## single iridium solute atom on a substitutional site 4.6 Å below the (100) surface of tungsten
BEEF-vdW on rescaled rev-vdW-DF2 geometries results
remark: the same calculation in rev-vdW-DF2 missed its lab check on pure metals
energy to replace one tungsten atom with iridium using the elemental solids as reservoirs: 0.52 eV

## substitutional Ir at the Mo site 1.5 Å below the Si-terminated Mo₃Si(110) surface
rev-vdW-DF2 results
remark: this method missed its lab check on pure metals
energy to replace one molybdenum atom with iridium using the elemental solids as reservoirs: 0.40 eV
segregation energy relative to the equivalent site 4.1 Å below the surface (negative if this site is favored): -0.32 eV

## single iridium solute atom on a substitutional site 4.3 Å below the (111) surface of rhodium
RPBE on rescaled rev-vdW-DF2 geometries results
remark: the same calculation in rev-vdW-DF2 missed its lab check on pure metals
energy to replace one rhodium atom with iridium using the elemental solids as reservoirs: -0.07 eV

## Mg substituted at the Ru position in non-crystalline Ru₇₂B₂₈, mean across local environments, one per site
RPBE on r²SCAN geometries results
remark: not checked against measurements; a learned potential made the glass
E_f of the substitutional defect relative to bulk Mg and bulk Ru: -0.05 eV

## Pd in place of one Si atom 1.6 Å below the Ni/Si-terminated NiSi(010) surface, axes b < a < c
r²SCAN+rVV10 on rescaled rev-vdW-DF2 geometries results
remark: the same calculation in rev-vdW-DF2 missed its lab check on pure metals; a host atom moved far off its site
energy to replace one silicon atom with palladium using the elemental solids as reservoirs: 0.80 eV
segregation energy relative to the equivalent site 5.0 Å below the surface (negative if this site is favored): -0.77 eV

## single Cu-for-Ti substitution 3.8 Å under the mixed Si–Ti termination of Ti₅Si₃(0001)
RPBE on rescaled rev-vdW-DF2 geometries results
remark: the same calculation in rev-vdW-DF2 missed its lab check on pure metals
energy to replace one titanium atom with copper using the elemental solids as reservoirs: 1.42 eV

## substitutional Br at the Mo site 4.6 Å below the Mo/Si-terminated (110) surface of tetragonal MoSi₂, optimized geometry has Br off its nominal site
RPBE on rescaled rev-vdW-DF2 geometries results
remark: the same calculation in rev-vdW-DF2 missed its lab check on pure metals
formation energy of substitutional Br on the Mo site relative to HBr(g) − 1/2 H₂(g) and Mo(s): 7.83 eV

## Si substituted at the Hf position in non-crystalline Hf₄₁Si₁₁N₄₈, mean across local environments, one per site
PBEsol on r²SCAN geometries results
remark: not checked against measurements; a learned potential made the glass
E_f of the substitutional defect relative to bulk Si and bulk Hf: 2.65 eV

## H_Mo in the outermost atomic layer of Mo(110), vacancy formation included, H at the side of the vacancy
r²SCAN+rVV10 on rescaled rev-vdW-DF2 geometries results
remark: the same calculation in rev-vdW-DF2 missed its lab check on pure metals; metastable, as the impurity lies lower away from the site
defect formation energy of substitutional H at Mo site, referenced to gaseous ½ H₂ and elemental solid Mo: 0.91 eV
segregation energy relative to the equivalent site 4.4 Å below the surface (negative if this site is favored): -1.80 eV

## Mg_Si in ZrSi₂(021) (Si termination, depth 0.4 Å), in the c < a < b setting
BEEF-vdW on rescaled rev-vdW-DF2 geometries results
remark: the same calculation in rev-vdW-DF2 missed its lab check on pure metals
energy to replace one silicon atom with magnesium using the elemental solids as reservoirs: 0.49 eV
segregation energy relative to the equivalent site 5.3 Å below the surface (negative if this site is favored): -0.73 eV

## P substituted at the Ni position in non-crystalline Ni₆₀Nb₄₀, mean across local environments, one per site
RPBE on r²SCAN geometries results
remark: not checked against measurements; a learned potential made the glass; only 2 sites gave a value
E_f of the substitutional defect relative to bulk P and bulk Ni: -1.26 eV

## substitutional Pd at the Si site 0.4 Å below the Sc-terminated ScSi(010) surface, in the c < a < b setting
r²SCAN+rVV10 on rescaled rev-vdW-DF2 geometries results
remark: the same calculation in rev-vdW-DF2 missed its lab check on pure metals
energy to replace one silicon atom with palladium using the elemental solids as reservoirs: 0.28 eV

## single Mg-for-Ti substitution 0.8 Å under the mixed Si–Ti termination of TiSi(210), cell axes ordered b < c < a
BEEF-vdW on rescaled rev-vdW-DF2 geometries results
remark: the same calculation in rev-vdW-DF2 missed its lab check on pure metals
energy to replace one titanium atom with magnesium using the elemental solids as reservoirs: 1.42 eV
segregation energy relative to the equivalent site 5.1 Å below the surface (negative if this site is favored): -0.93 eV

## single niobium solute atom on a substitutional site 0.3 Å below the (101̄1) surface of ruthenium
BEEF-vdW on rescaled rev-vdW-DF2 geometries results
remark: the same calculation in rev-vdW-DF2 missed its lab check on pure metals
energy to replace one ruthenium atom with niobium using the elemental solids as reservoirs: -0.67 eV
segregation energy relative to the equivalent site 4.4 Å below the surface (negative if this site is favored): -0.04 eV

## single Rh-for-Si substitution 3.5 Å beneath the terminating Ni layer of δ-Ni₂Si(100), crystal axes b, a, c in order of increasing length
rev-vdW-DF2 results
remark: this method missed its lab check on pure metals; the clean slab may be magnetic
energy to replace one silicon atom with rhodium using the elemental solids as reservoirs: 2.50 eV

## Sc_Si defect in the first atomic layer of Si-terminated t-WSi₂(112)
BEEF-vdW on rescaled rev-vdW-DF2 geometries results
remark: the same calculation in rev-vdW-DF2 missed its lab check on pure metals
energy to replace one silicon atom with scandium using the elemental solids as reservoirs: -1.08 eV
segregation energy relative to the equivalent site 4.4 Å below the surface (negative if this site is favored): -2.15 eV

## Mg in place of one Si atom 1.9 Å below the Co/Si-terminated CoSi2(110) surface
rev-vdW-DF2 results
remark: this method missed its lab check on pure metals
energy to replace one silicon atom with magnesium using the elemental solids as reservoirs: 1.25 eV
segregation energy relative to the equivalent site 3.8 Å below the surface (negative if this site is favored): 0.12 eV

## Zn substituted at the Ru position in non-crystalline Ru₄₆W₂₈N₂₆, mean across local environments, one per site
RPBE on r²SCAN geometries results
remark: not checked against measurements; a learned potential made the glass; only 2 sites gave a value
E_f of the substitutional defect relative to bulk Zn and bulk Ru: 0.12 eV

## Nb on Zr's site in amorphous Cu50Zr50, mean over sites
PBEsol on r²SCAN geometries results
remark: not checked against measurements; a learned potential made the glass; only 1 site gave a value
E_f of the substitutional defect relative to bulk Nb and bulk Zr: 0.64 eV

## Ru substituting for one Al atom in the outermost atomic layer of Al-terminated NiAl(100)
RPBE on rescaled rev-vdW-DF2 geometries results
remark: the same calculation in rev-vdW-DF2 missed its lab check on pure metals; the clean slab may be magnetic
energy to replace one aluminum atom with ruthenium using the elemental solids as reservoirs: 0.73 eV

## single Rh-for-Co substitution 4.1 Å under the mixed Al–Co termination of CoAl(110)
RPBE on rescaled rev-vdW-DF2 geometries results
remark: the same calculation in rev-vdW-DF2 missed its lab check on pure metals
Rh_Co defect formation energy (μ_Rh from solid Rh, μ_Co from ferromagnetic bulk Co): -0.83 eV

## Rh occupying a single Si vacancy 4.2 Å below the MnP-type RhSi(011) surface with Si termination, crystal axes b, a, c in order of increasing length
rev-vdW-DF2 results
remark: this method missed its lab check on pure metals
energy to replace one silicon atom with rhodium using the elemental solids as reservoirs: 3.35 eV

## single Ag-for-Ru substitution 2.1 Å under the mixed Al–Ru termination of RuAl(110)
r²SCAN+rVV10 on rescaled rev-vdW-DF2 geometries results
remark: the same calculation in rev-vdW-DF2 missed its lab check on pure metals; the slab may have a lower magnetic state
energy to replace one ruthenium atom with silver using the elemental solids as reservoirs: 0.63 eV
segregation energy relative to the equivalent site 4.2 Å below the surface (negative if this site is favored): -0.03 eV

## As in place of one Ti atom 4.2 Å below the Si-terminated C49-TiSi2(021) surface, axes a < c < b
rev-vdW-DF2 results
remark: this method missed its lab check on pure metals; the real surface would probably be partly covered by its own adatoms
formation energy of substitutional As at the Ti site relative to AsH₃(g) − 3/2 H₂(g) and Ti(s): 3.77 eV

## Ga substituted at the Ru position in non-crystalline Ru₅₀Ti₅₀, mean across local environments, one per site
r2SCAN results
remark: not checked against measurements; a learned potential made the glass
E_f of the substitutional defect relative to bulk Ga and bulk Ru: -0.43 eV

## S-for-N substitution at one site 4.3 Å below the TiN(100) surface
RPBE on rescaled rev-vdW-DF2 geometries results
remark: the same calculation in rev-vdW-DF2 missed its lab check on pure metals
substitution energy (S taken from gaseous H2S minus H2, N returned to gaseous NH3 minus 3/2 H2): 2.45 eV

## Y on Ru's site in amorphous Ru50Zr50, mean over sites
PBEsol on r²SCAN geometries results
remark: not checked against measurements; a learned potential made the glass
E_f of the substitutional defect relative to bulk Y and bulk Ru: 1.30 eV

## Ti in place of one Ta atom 3.3 Å below the N-terminated ε-TaN(10-11) surface
rev-vdW-DF2 results
remark: this method missed its lab check on pure metals
energy to replace one tantalum atom with titanium using the elemental solids as reservoirs: -0.72 eV

## Nb in place of one Al atom in the top plane of the Al/Rh-terminated RhAl(110) surface
r²SCAN+rVV10 on rescaled rev-vdW-DF2 geometries results
remark: the same calculation in rev-vdW-DF2 missed its lab check on pure metals
energy to replace one aluminum atom with niobium using the elemental solids as reservoirs: 1.50 eV
segregation energy relative to the equivalent site 4.3 Å below the surface (negative if this site is favored): -0.44 eV

## single nickel solute atom on a substitutional site 4.5 Å below the (0001) surface of titanium
BEEF-vdW on rescaled rev-vdW-DF2 geometries results
remark: the same calculation in rev-vdW-DF2 missed its lab check on pure metals; magnetic, but relaxed without spin
ΔE_subst with ferromagnetic Ni(s) as source and Ti(s) as sink: -0.20 eV

## Ir in place of one Si atom 4.4 Å below the Co/Si-terminated CoSi(100) surface
RPBE on rescaled rev-vdW-DF2 geometries results
remark: the same calculation in rev-vdW-DF2 missed its lab check on pure metals; the clean slab may be magnetic
energy to replace one silicon atom with iridium using the elemental solids as reservoirs: 2.42 eV

## Nb in place of one Cu atom 5.4 Å below the Cu(100) surface
r²SCAN+rVV10 on rescaled rev-vdW-DF2 geometries results
remark: the same calculation in rev-vdW-DF2 missed its lab check on pure metals
energy to replace one copper atom with niobium using the elemental solids as reservoirs: 1.24 eV